* Cu$_{5}$Sn [No. 155]: HSE06 hybrid DFT N(E) within ~0.2 eV of E$_{F}$ 0.224 states/eV per atom
* B$_{2}$BaO$_{6}$Si [No. 148]: rSCAN (remark: doubtful: it includes the strain energy of another functional's geometry) enthalpy of formation -2.92 eV per atom